First-principles data

compound; symmetry; system; method; density of states within about 0.2 eV of the Fermi level [states/eV per atom]
monoclinic WP2; -; (010) surface, 6.3 Å slab; SOGGA; 0.591
HfZrZn4; Immm; -; hybrid DFT (HSE06); 0.480